DFT results

Ni₄GaSi₇ (P-43m, No. 215); DFT-LDA; computed band gap: 0.00 eV